Simulation summary

compound	symmetry	system	functional	remark	formation energy [eV per atom]
hexagonal zirconium gallium zinc carbide (Zr₄GaZnC₂)	No. 187	-	PBEsol	-	-0.67
orthorhombic In₄GaP₄Sb	No. 44	-	r2SCAN+SOC	-	-0.32
rhombohedral Ga₈PAs₆Sb	No. 160	-	PET-OMat-S (machine-learned potential)	-	-0.30
HfZrCSe	P-6m2	-	r2SCAN	-	-1.38
tetragonal MnGaAl₂ intermetallic	No. 139	-	PBEsol	-	-0.16
monoclinic La₄Se₃SCl₄	No. 6	-	SevenNet-l3i5 (machine-learned potential)	-	-2.24
trigonal cesium yttrium cadmium bromide (CsYCdBr₆)	No. 149	-	PBEsol	-	-1.69
CaC4Se4	I41/amd	-	r2SCAN+D3(BJ)	-	0.16
Ni5Pb	Cmmm	-	HSE06	doubtful: it relaxed to a cell whose proportions differ from the given one's by over 8%	0.04
cubic MgYIr₄ intermetallic	No. 216	-	PET-MAD-S 1.6 (machine-learned potential)	-	-0.62
trigonal In₂B₆N₅P₃	No. 156	-	PBEsol	-	-0.07
rhombohedral HfNbCN	No. 160	-	PBEsol	-	-1.22
tetragonal Ti₃Ni₂Ga intermetallic	No. 123	-	vdW-DF-cx	-	-0.42
Mg3Ir2PdIn3	P-62m	-	r2SCAN+SOC	-	-0.35
rhombohedral tantalum gallium silicide (Ta₂GaSi)	No. 160	-	HSE06	-	-0.03
orthorhombic In₄PAs₃	No. 38	-	r2SCAN	-	-0.38
YCu3P	I4mm	-	r2SCAN	-	-0.59
Na2LiOCl	P4/mmm	-	r2SCAN	-	-1.82
Mg5Cu3	Cmmm	-	PBEsol	-	0.00
triclinic CdIn₂SeTe₃	No. 1	-	r2SCAN	-	-0.56
tetragonal AgCuZnSiTe₄	No. 82	-	PBEsol	-	-0.12
rhombohedral hafnium zirconium tin sulfide (HfZrSnS₆)	No. 146	-	vdW-DF2	-	-1.35
trigonal In₂Ga₆Se₇S	No. 156	-	r2SCAN+D3(BJ)	-	-0.67
tetragonal SnGe₃Si₆	No. 119	-	r2SCAN	-	0.07
GaAl2Sb3	Pmn21	-	revTPSS	doubtful: it includes the strain energy of another functional's geometry	-0.09
Pd3Pt5	Amm2	-	HSE06	-	0.02
orthorhombic niobium vanadium nitride (NbVN₂)	No. 25	1 + 1 superlattice	PBEsol	-	-1.28
LaSc3O6	R-3	-	PBEsol	-	-3.48
tetragonal CsRbZn₂Bi₂ intermetallic	No. 99	-	PBEsol	-	-0.25
orthorhombic InBNP	No. 26	-	HSE06	doubtful: it includes the strain energy of another functional's geometry	-0.10
monoclinic Ca₂Ge₄As₃P	No. 6	-	SCAN+rVV10	doubtful: it includes the strain energy of another functional's geometry	-0.44
rhombohedral hafnium palladium nitride (Hf₂PdN)	No. 160	-	r2SCAN	-	-1.17